Co3Ga (Pm-3m, no. 221), +2% biaxial strain in the (001) plane, other dimensions held; PBEsol+DMFT; largest lasting moment of a d shell in the paramagnet: 0.883 μB; largest instantaneous moment of a d shell: 1.608 μB; mass enhancement of the quasiparticles: 2.631
CoPd3Ni4 (P4/mmm, no. 123); PBEsol+DMFT; largest lasting moment of a d shell in the paramagnet: 1.560 μB; largest instantaneous moment of a d shell: 1.880 μB; mass enhancement of the quasiparticles: 3.058
WFeIr2 (P4/mmm, no. 123), on the lattice of NbFeIr2; PBEsol+DMFT; largest lasting moment of a d shell in the paramagnet: 0.441 μB; largest instantaneous moment of a d shell: 1.861 μB; mass enhancement of the quasiparticles: 1.362
HgCoC4N4Se4 (I-4, no. 82), +1.6% biaxial strain in the (001) plane, other dimensions held; PBEsol+DMFT; largest lasting moment of a d shell in the paramagnet: 2.789 μB; largest instantaneous moment of a d shell: 2.840 μB
RbBaRhF6 (F-43m, no. 216); PBEsol+DMFT; largest lasting moment of a d shell in the paramagnet: 0.000 μB; largest instantaneous moment of a d shell: 0.808 μB
Mn4FePtNi4 (P4mm, no. 99); PBEsol+DMFT; largest lasting moment of a d shell in the paramagnet: 3.649 μB; largest instantaneous moment of a d shell: 3.784 μB
HfFeBC (P4/nmm, no. 129), +3% biaxial strain in the (001) plane; PBEsol+DMFT (remark: not the ground state); largest lasting moment of a d shell in the paramagnet: 0.847 μB; largest instantaneous moment of a d shell: 1.903 μB; mass enhancement of the quasiparticles: 2.094
Cr5Te4 (I4/m, no. 87); PBEsol+DMFT; largest lasting moment of a d shell in the paramagnet: 0.470 μB; largest instantaneous moment of a d shell: 1.975 μB; mass enhancement of the quasiparticles: 1.495
tetragonal dimolybdenum nitride, +1.6% uniaxial strain along [110]; PBEsol+DMFT; largest lasting moment of a d shell in the paramagnet: 0.118 μB; largest instantaneous moment of a d shell: 1.735 μB; mass enhancement of the quasiparticles: 1.148
PdCoPt2 (P4/mmm, no. 123); PBEsol+DMFT; largest lasting moment of a d shell in the paramagnet: 1.735 μB; largest instantaneous moment of a d shell: 1.954 μB
Cu2CoSn (F-43m, no. 216), on the lattice of Au2CoSn; PBEsol+DMFT; largest lasting moment of a d shell in the paramagnet: 1.608 μB; largest instantaneous moment of a d shell: 1.840 μB; mass enhancement of the quasiparticles: 6.343
Ba2FeIr4Ge3 (P-4m2); PBEsol+DMFT; largest lasting moment of a d shell in the paramagnet: 2.690 μB; largest instantaneous moment of a d shell: 2.869 μB